CHCCCHCC(ads) on Ru(101̄1) was studied in optB88-vdW//rev-vdW-DF2 (remark: the same calculation in rev-vdW-DF2 missed its lab check), where its formation energy relative to CH₄(g) and H₂(g) equals 6.07 eV.
H adatom on Mo(110) precovered with 14.3 Si atoms per nm² (cell cross-section 1.75 nm^2) was studied in optB88-vdW//rev-vdW-DF2 (remark: the same calculation in rev-vdW-DF2 missed its lab check on clean surfaces; the surface itself rearranges), where its ΔEf (vs. H₂(g)) equals -0.45 eV.